Simulation summary

Li5Mn3O8 (P1) by r²SCAN+U -> largest local spin moment inside an integration sphere 3.32 μ_B